According to r2SCAN meta-GGA, Y2ThRu3 (P-3m1) has a plasma frequency of 4.89 eV, a rms Fermi velocity of 6.06 ×10⁵ m/s, a resistivity times mean free path of 13.0 ×10⁻¹⁶ Ω m², a lowest plasma frequency of 4.54 eV, a highest plasma frequency of 5.53 eV and a resistivity times mean free path along best axis of 10.5 ×10⁻¹⁶ Ω m².